[DFT-PBE] TaWN₂ in #25: electronic DOS in a window of about ±0.4 eV centered on the Fermi energy = 0.378 states/eV per atom
[r2SCAN+D4] CuTe, 2D form: electronic DOS in a window of about ±0.4 eV centered on the Fermi energy = 0.339 states/eV per atom
[DFT-PBE] Ti₂InN MAX phase, neutral In_{Ti} defect, 32-site supercell: electronic DOS in a window of about ±0.4 eV centered on the Fermi energy = 0.483 states/eV per atom
[DFT-PBEsol] Fe6CoNiB8 in Pm: electronic DOS in a window of about ±0.4 eV centered on the Fermi energy = 0.707 states/eV per atom, near-E_F spin polarization = -55.63 %, highest spin moment of any atom = 1.220 Bohr magnetons, ΔH_mix relative to Fe₃NiB₄ (Pmn21) and Fe₃CoB₄ (Pmn21) = 0.632 meV atom⁻¹
[DFT (r2SCAN)] B11 ZrAg in #129, neutral V_{Zr} defect, 32-site supercell: electronic DOS in a window of about ±0.4 eV centered on the Fermi energy = 0.586 states/eV per atom
[DFT-PBEsol] Sn2SiGe3 in P3m1, Ga substituting for Sn (next to 3 Ge and 1 Si), 1 in 8: electronic DOS in a window of about ±0.4 eV centered on the Fermi energy = 0.149 states/eV per atom
[DFT-PBEsol] ZrTi₄N₅ in #87: electronic DOS in a window of about ±0.4 eV centered on the Fermi energy = 0.409 states/eV per atom
[DFT-PBEsol] HfZr3Ti2N6 in Cm, neutral N vacancy (next to 2 Hf, 2 Ti and 2 Zr), 36-atom cell: electronic DOS in a window of about ±0.4 eV centered on the Fermi energy = 0.390 states/eV per atom
[DFT-PBE] TaSiC₂ in #156: electronic DOS in a window of about ±0.4 eV centered on the Fermi energy = 0.356 states/eV per atom
[LAK] CeB₂C₂ in #127 (remark: doubtful): electronic DOS in a window of about ±0.4 eV centered on the Fermi energy = 0.439 states/eV per atom, near-E_F spin polarization = 59.22 %
[DFT-PBE] CoAl in P63/mmc: electronic DOS in a window of about ±0.4 eV centered on the Fermi energy = 0.855 states/eV per atom, near-E_F spin polarization = -26.65 %, highest spin moment of any atom = 0.603 Bohr magnetons
[DFT-PBEsol] WMoRu₆ in #187, neutral W_{Ru} defect (site 1 of 2), 24-site supercell: electronic DOS in a window of about ±0.4 eV centered on the Fermi energy = 0.909 states/eV per atom
[DFT (r2SCAN)] PtSeTe in Cm, S substituting for Se (site 2 of 3), 1 in 9: electronic DOS in a window of about ±0.4 eV centered on the Fermi energy = 0.326 states/eV per atom
[optB88-vdW] Ta₂Se in #129, Te_{Se} defect, 1 of 8 replaced: electronic DOS in a window of about ±0.4 eV centered on the Fermi energy = 0.557 states/eV per atom
[PBEsol+D3(BJ)] Si₅C₃ in #6, neutral V_{C} defect (site 2 of 3), 32-site supercell: electronic DOS in a window of about ±0.4 eV centered on the Fermi energy = 0.152 states/eV per atom
[TPSS] HfGe2 in Cmcm, neutral Ge vacancy (8-fold site), 30-atom cell: electronic DOS in a window of about ±0.4 eV centered on the Fermi energy = 0.273 states/eV per atom
[DFT-PBEsol] FeCo3S8 in R-3: electronic DOS in a window of about ±0.4 eV centered on the Fermi energy = 0.524 states/eV per atom, near-E_F spin polarization = 35.53 %, highest spin moment of any atom = 0.662 Bohr magnetons
[DFT-PBE] Ba₂NbRuO₆ in #225, Y_{Ba} defect, 1 of 8 replaced (remark: doubtful): electronic DOS in a window of about ±0.4 eV centered on the Fermi energy = 0.275 states/eV per atom, near-E_F spin polarization = -56.20 %
[r2SCAN+rVV10] CdI2-type PtSe₂, (0001) biaxial strain, ε_∥ = -1.5%: electronic DOS in a window of about ±0.4 eV centered on the Fermi energy = 0.218 states/eV per atom
[DFT-PBEsol] Nb₂AlC MAX phase, N_{C} defect, 1 of 8 replaced: electronic DOS in a window of about ±0.4 eV centered on the Fermi energy = 0.364 states/eV per atom
[DFT-PBE] La2AgCuSb4 in P-4m2, neutral Sb vacancy (site 2 of 3), 32-atom cell: electronic DOS in a window of about ±0.4 eV centered on the Fermi energy = 0.280 states/eV per atom
[DFT-PBE] NbMoS₂Se₂, 2D form (remark: doubtful): electronic DOS in a window of about ±0.4 eV centered on the Fermi energy = 0.502 states/eV per atom
[DFT (LDA)] TiSnSe₄ in #164, Nb_{Ti} defect, doped at 1 in 4, biaxially strained by +1% in the (0001) plane: electronic DOS in a window of about ±0.4 eV centered on the Fermi energy = 0.346 states/eV per atom
[DFT (LDA)] Ag₂Sb₂Te₃Se in #139: electronic DOS in a window of about ±0.4 eV centered on the Fermi energy = 0.419 states/eV per atom